First-principles data

Within r2SCAN+rVV10, the reaction RuCp2 → C10H9Ru* + H* (by C-H scission, with the H going to the surface's O; RuCp2 = bis(cyclopentadienyl)ruthenium) on Mo(110), with half a layer of O in threefold hollows (2×1) (1.12 nm² cell) is found to have a H-O distance of the bond formed in the reaction, in the product geometry of 1.00 Å. Within r2SCAN+rVV10, bis(ethylcyclopentadienyl)ruthenium adsorbed on a full inhibitor layer of aniline (bound by aniline + OH* → C6H6N* + H2O; 4.6 per nm²), less one molecule per cell, on hydroxylated m-HfO2(-111) (2.3 terminal OH/nm², 2.3 bridging OH/nm²) (surface cell area 1.31 nm²) is found to have a nearest-neighbour distance from the molecule's Ru to inhibitor H of 3.01 Å, a precursor Ru height relative to the top of the undisturbed layer (highest heavy atom) of 2.6 Å and a Q_Bader(adsorbate) of 0.00 e. Within r2SCAN+rVV10, dicarbonyl(cyclopentadienyl)(ethyl)ruthenium adsorbed on a full inhibitor layer of acetic acid (bound by AcOH + OH* → C2H3O2* + H2O; 3.4 per nm²), less one molecule per cell, on OH-terminated amorphous SiO2 (4.1 OH nm⁻²) (surface cell area 1.45 nm²) (remark: not checked against measurements; one patch of a glass that a learned potential made; the slab has a lower form) is found to have a non-dissociative adsorption energy (negative if bound) of -0.75 eV. The reaction Mo(CO)6 → Mo(CO)5* + CO* at a full inhibitor layer of trimethoxy(phenyl)silane (bound by SiPh(OMe)3 → SiC8H11O2* + CH3O*; 1.1 per nm²) on clean (100)-oriented TiN surface (surface cell area 1.78 nm²) was studied in rev-vdW-DF2//r2SCAN+rVV10 (remark: not checked against measurements), where its energy change of reaction from isolated reactants to adsorbed products equals -1.42 eV. The reaction C5H7O2* + H2O → Hacac + OH* at a full inhibitor layer of acetylacetone (enol) (bound by Hacac + OH* → C5H7O2* + H2O; 3.6 per nm²) on OH-terminated amorphous Al2O3 (7.2 OH nm⁻²) (supercell area 1.11 nm², p_gas = 10 Pa) was studied in transition-state theory on ωB97M-V//r2SCAN+rVV10 (remark: r2SCAN+rVV10 missed its lab check on layers' densities and losses; one patch of a glass that a learned potential made; the loss may only thin the layer; the slab has a lower form; the top comes before the co-reactant splits), where its log10 of the net turnover frequency in s⁻¹ at 150 °C, neglecting competing reactions equals -4.6, its log10 of the net turnover frequency in s⁻¹ at 250 °C, neglecting competing reactions equals -3.4, its log10 of the net turnover frequency in s⁻¹ at 350 °C, neglecting competing reactions equals -2.6 and its log10 of the net turnover frequency in s⁻¹ at 450 °C, neglecting competing reactions equals -1.9. The reaction Mo(NtBu)2(NMe2)* + H2 → MoH(NtBu)(NHtBu)(NMe2)* on amorphous WO3 with 4.1 OH per nm² (a model of tungsten's native oxide), carrying the product of O-H* + Mo(NtBu)2(NMe2)2 → O-Mo(NtBu)2(NMe2)* + HNMe2 (surface cell area 1.46 nm²) was studied in optB88-vdW//r2SCAN+rVV10 (remark: not checked against measurements; one patch of a glass that a learned potential made; the precursor's own reaction is doubtful), where its E_a from the adsorbed state equals 1.68 eV, its E_TS − E(separated reactants) equals 1.55 eV and its energy change of reaction from isolated reactants to adsorbed products equals -0.09 eV. H2O adsorbed on a full inhibitor layer of butyl(dimethylamino)dimethylsilane (bound by SiMe2(nBu)(NMe2) → SiC8H20N* + ½ H2; 1.3 per nm²) on clean Cu(111) (supercell area 1.48 nm², p_gas = 10 Pa) was studied in transition-state theory on optB88-vdW//r2SCAN+rVV10 (remark: r2SCAN+rVV10 missed its lab check on layers' densities and losses), where its log10 θ_eq of the intact molecule at 250 °C, neglecting reactions equals -5.9. The reaction HfCl4 → HfCl3* + Cl* at a full inhibitor layer of butylphosphonic acid (bound by BuPO3H2 → PC4H10O3* + ½ H2; 5.7 per nm²), less one molecule per cell, on bare Ru(0001) (1.57 nm² cell, gas at 10 Pa) was studied in transition-state theory on r2SCAN+rVV10 (remark: not checked against measurements; from a constrained structure, not a true saddle; the inhibitors move aside, over an unknown barrier; the reference layer relaxed to a lower form; the top may be a constrained point on the way into the layer; with estimated vibrations), where its log10 of the net turnover frequency in s⁻¹ at 250 °C, neglecting competing reactions equals -9.9 and its log10 of the net turnover frequency in s⁻¹ at 350 °C, neglecting competing reactions equals -8.4. Within transition-state theory on r2SCAN+rVV10, the reaction Ru(EtCp)2 → Ru(EtCp)* + EtCp* (Ru(EtCp)2 = bis(ethylcyclopentadienyl)ruthenium) at a full inhibitor layer of (dimethylamino)trimethylsilane (bound by SiMe3(NMe2) → SiC5H14N* + ½ H2; 1.9 per nm²), less one molecule per cell, on clean Ir(111) (supercell area 1.59 nm², p_gas = 10 Pa) (remark: not checked against measurements; from a constrained structure, not a true saddle; the product can fall back, so it assumes a further step that takes 1 s; with estimated vibrations) is found to have a log10 of the net turnover frequency in s⁻¹ at 150 °C, neglecting competing reactions of 4.2, a log10 of the net turnover frequency in s⁻¹ at 250 °C, neglecting competing reactions of 3.9 and a log10 of the net turnover frequency in s⁻¹ at 350 °C, neglecting competing reactions of 1.4. Within r2SCAN+rVV10, bis(ethylcyclopentadienyl)ruthenium adsorbed on a full inhibitor layer of aniline (bound by aniline + OH* → C6H6N* + H2O; 2.7 per nm²) on amorphous MoO3 with an OH density of 4.1 nm⁻², as a model of native Mo oxide (surface cell area 1.46 nm²) (remark: one patch of a glass that a learned potential made) is found to have a minimum H(molecule)–O(surface) distance of 2.43 Å, a precursor Ru height relative to the top of the undisturbed layer (highest heavy atom) of -1.2 Å and a Q_Bader(adsorbate) of 0.08 e. Bis(ethylcyclopentadienyl)ruthenium adsorbed on a full inhibitor layer of (dimethylamino)trimethylsilane (bound by SiMe3(NMe2) → SiC3H9* + C2H6N*; 1.2 per nm²) on W(110) with a (2×1) overlayer of 0.5 ML O in threefold hollow sites (surface cell area 1.70 nm²) was studied in transition-state theory on optB88-vdW//r2SCAN+rVV10 (remark: not checked against measurements; with estimated vibrations), where its Arrhenius E_a for molecular desorption at 250 °C equals 1.19 eV, its 150 °C rate constant for desorption as the intact molecule, as log10(k/s⁻¹) equals 4.0, its 250 °C rate constant for desorption as the intact molecule, as log10(k/s⁻¹) equals 6.8 and its 350 °C rate constant for desorption as the intact molecule, as log10(k/s⁻¹) equals 8.6. The reaction C4H9S* → C4H8 + SH* at a full inhibitor layer of butanethiol (bound by BuSH → C4H9S* + H*; 3.6 per nm²) on bare Si-Co-Si-terminated CoSi2(111) surface (surface cell area 1.10 nm²) was studied in transition-state theory on rev-vdW-DF2//r2SCAN+rVV10 (remark: r2SCAN+rVV10 missed its lab check on layers' densities and losses; a higher saddle may lie on the way; a structure isn't fully relaxed), where its log10 of the forward rate coefficient in s⁻¹ at 250 °C equals 0.5. MoCl5 adsorbed on a full inhibitor layer of butanethiol (bound by BuSH → C4H9S* + ½ H2; 6.1 per nm²) on clean Co(0001) (surface cell area 1.47 nm²) was studied in transition-state theory on rev-vdW-DF2//r2SCAN+rVV10 (remark: not checked against measurements; the adsorbed precursor is ionized, so this holds only at about one per cell; with estimated vibrations), where its Arrhenius E_a for molecular desorption at 400 °C equals 0.87 eV, its 250 °C rate constant for desorption as the intact molecule, as log10(k/s⁻¹) equals 8.5, its 400 °C rate constant for desorption as the intact molecule, as log10(k/s⁻¹) equals 10.4 and its 550 °C rate constant for desorption as the intact molecule, as log10(k/s⁻¹) equals 11.5. Within transition-state theory on HSE06-D3(BJ)//r2SCAN+rVV10, the reaction N-H* + Ru(dmbd)(CO)3 → N-Ru(CO)3(dmbd·H)* (Ru(dmbd)(CO)3 = tricarbonyl(2,3-dimethylbutadiene)ruthenium) on amorphous Si3N4 functionalized with fluorine at 4.3 atoms/nm² and NH at 4.3 groups/nm² (supercell area 1.16 nm², p_gas = 10 Pa) (remark: r2SCAN+rVV10 missed its lab check on sticking probabilities; its edge-sharing tetrahedra may be unusually reactive; one patch of a glass that a learned potential made; the slab has a lower form; with estimated vibrations) is found to have a log10(k/s⁻¹) from the adsorbed state at 250 °C of -7.7. The reaction MoF6 → MoF6* (in which the surface's Si-Ge bond parts) on Si0.5Ge0.5(100) with Si–Ge dimers each carrying OH on the Si and H on the Ge, the OH alternating sides along the row (supercell area 1.22 nm², p_gas = 10 Pa) was studied in transition-state theory on r2SCAN+rVV10 (remark: this method missed its lab check on sticking probabilities; a spin crossing wasn't calculated; its electronic state is in doubt; one random arrangement of the alloy; the path was followed in a higher electronic state; with estimated vibrations), where its log10 of the reactive sticking probability at 250 °C equals -0.4.